Simulation summary

r2SCAN+D3(BJ)-ATM predicts that ordered Ca₂ZnSb₀.₅As₀.₅Bi in Cm, No. 8 has a ΔE_f of -0.9 eV/atom.